At the r²SCAN+rVV10 level, the Ag(111) surface carrying 13.9 adsorbed oxygen atoms per nm², with no termination before adsorption (0.86 nm² supercell) (remark: a rebuilt layer, which a real surface needn't reach; from a provisional projection) shows a mean ICOHP of the intact Ag–Ag back bonds before modification, for surface Ag bonded to 1 O of the added atoms of -0.61 eV and a final-state average ICOHP of the unbroken back bonds to Ag of surface Ag atoms having 1 added O neighbours of -0.56 eV.